- B4P3As (P3m1), (11-20) surface, 4.8 Å film: PET-MAD-S 1.6+D3(BJ) (machine-learned potential) surface energy σ 1.92 J m-2
- MgCu4Zn3 (P4/mmm, tetragonal), V(Zn)^{×} (site 2 of 3), supercell of 32 atoms: r²SCAN maximum host-atom displacement Δr_max 0.093 Å
- CrMnAl (I4mm), (100) surface, 5.7 Å film: r²SCAN (remark: doubtful: the cell's symmetry or starting geometry may have kept it from a lower structure) electronic density of states near the Fermi level (within about 0.2 eV) 0.559 states/eV per atom, spin polarization near EF 19.61 %, maximum local spin moment 2.866 Bohr magnetons
- thorium monoantimonide, (110) thin film, approximately 11 Å thick: PBEsol+SOC electronic density of states near the Fermi level (within about 0.2 eV) 0.939 states/eV per atom
- Ti2NbGe2 (100) (P4/mbm, tetragonal), 13.6 Å thick: r²SCAN+D3(BJ) surface energy σ 2.84 J m-2
- AgIn5S4Se4 (P-42m, tetragonal), Al(In) (next to 2 S and 2 Se), substituted fraction x = 1/10: AM05 calculated largest Eg near the Fermi energy 0.358 eV, calculated E_LUMO − E_HOMO 0.358 eV
- MgBeSe2 (010) (Cm, monoclinic), 9.6 Å thick: LDA VBM depth below vacuum 6.12 eV
- NaCrF6 (001) (Fm-3m, cubic), 8.1 Å thick: LDA (remark: doubtful) E_vac − EF 7.66 eV